Calculated properties

According to r2SCAN+rVV10, Fm-3m K2O(110) on P42/mnm TiO2(110) has a work of separation of 1.72 J/m², a shortest distance across of 1.73 Å and an interface dipole of -3.43 eV.
At the r2SCAN+rVV10 with HSE06 band edges level, P-3m1 SnSe2(0001) on Fm-3m CaF2(111) shows a valence offset (film less substrate) of 2.99 eV and a conduction offset (film less substrate) of -5.24 eV.
At the r2SCAN+rVV10 with HSE06 band edges level, zircon-type HfSiO4(100) covered by rhombohedral CuInO2(01-12) shows a valence offset (film less substrate) of 2.38 eV and a conduction offset (film less substrate) of -3.22 eV.
According to r2SCAN+rVV10, P6/mmm YCo5(11-21) on Im-3m W(100) has a work of separation of 5.23 J/m², a shortest distance across of 2.34 Å and a contact potential of -0.421 eV.